Simulation summary

ScTmO3 (No. 148)
functional: r2SCAN meta-GGA
formation energy: -3.88 eV/atom

Bi2GeS4 (R-3m)
functional: r2SCAN+D4
formation energy: -0.34 eV/atom